Compound  System  Theory  Remark  Deformation energy of the surface [eV]  Deformation energy of the adsorbate [eV]  Interaction energy of the deformed adsorbate and surface [eV]  Nonlocal dispersion term of the adsorption energy [eV]  Zero-point energy change on adsorption [eV]  Highest harmonic wavenumber of the adsorbate [cm-1]
TiCl4 adsorbed on hydroxylated α-Al2O3(1-102), with 4.1 terminal OH and 4.1 bridging OH per nm²  coverage 0.82 per nm², intact  r2SCAN+rVV10  a bond of the surface opens  2.45  3.18  -8.22  -0.63  0.05  418